Calculated properties

Crystal, Space group, Case, Method, Remark, Result
Sc4TiIr5, P4/mmm, "(110) surface, 8.7 Å film", r²SCAN, -, surface energy γ 2.04 J/m²
tetragonal Li₂BaSiTe₄, #121, -, SOGGA, -, hole effective mass (harmonic mean over directions) 0.505 mₑ
BaSn2Ge, I-42m, -, r2SCAN+SOC, doubtful: it includes the strain energy of another functional's geometry, excess enthalpy over a mechanical mixture of I4/mmm BaGe₃ and I4/mmm BaSn₃ 21.23 meV/atom
tetragonal ScPdAuAg, #119, -, r²SCAN, -, electronic density of states near the Fermi level (within about 0.4 eV) 0.393 states/eV per atom
Ti2Sn, I4/mmm, "neutral Ti-on-Sn antisite, 27-atom cell, Sn-rich", PBEsol, -, formation energy 1.64 eV
monoclinic ScTe₂, #12, "Ti-on-Sc substitution (Ti_Sc), 1 in 10", r2SCAN+SOC, -, electronic density of states near the Fermi level (within about 0.4 eV) 0.275 states/eV per atom
Sc2Au3In, P-3m1, "neutral Au vacancy (next to 6 Au, 3 In and 5 Sc), 36-atom cell", r²SCAN, -, electronic density of states near the Fermi level (within about 0.4 eV) 0.495 states/eV per atom
Bi3Sb3S2Te7, P1, "Se substituting for Te (site 1 of 7), 1 in 14", SevenNet-0+D3(BJ) (machine-learned potential), -, ΔE_sub -0.35 eV